Calculated properties

Task: estimate the rev-vdW-DF2//r2SCAN+rVV10 result for the reaction [C4H9S]* + HfCp(OMe)3 → OMe* + [C4H9S]Hf(C5H5)(OMe)2 (HfCp(OMe)3 = (cyclopentadienyl)trimethoxohafnium) at a full inhibitor layer of butanethiol (bound by BuSH → C4H9S* + ½ H2; 5.7 per nm²) on bare Ru(0001) (1.57 nm² cell) (remark: not checked against measurements; from a constrained structure, not a true saddle).
Answer: ΔETS (vs. separated reactants) 6.41 eV and surface reaction barrier starting from the adsorbed state 6.86 eV

Task: estimate the optB88-vdW//r2SCAN+rVV10 result for the reaction HfCp(NMe2)3 → C11H22HfN3* + H* (by C-H scission; HfCp(NMe2)3 = (cyclopentadienyl)tris(dimethylamido)hafnium) at a full inhibitor layer of 3-hexyne (bound by hexyne → C6H9* + ½ H2; 2.7 per nm²) on pristine Cu(111) (1.48 nm² cell) (remark: not checked against measurements; an unconfirmed saddle; the inhibitors move aside, over an unknown barrier).
Answer: ΔETS (vs. separated reactants) 0.74 eV, surface reaction barrier starting from the adsorbed state 1.82 eV and ETS(inhibited) − ETS(uninhibited), each at its best site 1.27 eV

Task: estimate the rev-vdW-DF2 on r2SCAN+rVV10 geometries result for the reaction Si-O + HCl → Si-Cl + H-O of one molecule with one Si-O bond in Si36O75H6 model of amorphous SiO2 with a 1:6 OH-to-Si ratio (at one 1.61 Å bond picked for a low transition state, with the attacked Si bonded to 4 O, and the leaving O to 2 Si at an angle of 140° to the bond) (remark: barely checked against measurements; the glass is a bond-switching model; probably about 0.2 eV too low, to judge by coupled cluster on molecules; the highest of 2 saddles; a higher saddle may lie on the way).
Answer: transition-state energy relative to the gas-phase molecule and pristine glass 0.60 eV and activation energy relative to the molecule's lowest-energy state next to the bond 1.03 eV

Task: estimate the PBE0-D3(BJ) on r2SCAN+rVV10 geometries result for the reaction Si-O + HCl → Si-Cl + H-O of one molecule with one Si-O bond in organosilicate glass (SiCOH) with one methyl group to three Si (modelled as Si30C10O55H30) (mean over 3 typical bonds) (remark: barely checked against measurements; the glass is a bond-switching model; probably about 0.2 eV too low, to judge by coupled cluster on molecules; at some sites a higher saddle may lie on the way).
Answer: transition-state energy relative to the gas-phase molecule and pristine glass 1.49 eV and activation energy relative to the molecule's lowest-energy state next to the bond 1.55 eV